First-principles data

compound & symmetry & case & functional & net spin magnetisation per cell [μB] & largest local magnetic moment (spin contribution) [μB] \\
\hline
mercury lead oxide (HgPbO$_{3}$) & R$\bar{3}$c & N dopant on an O site, 8.33% N substitution & DFT-PBEsol & 1.048 & 0.588 \\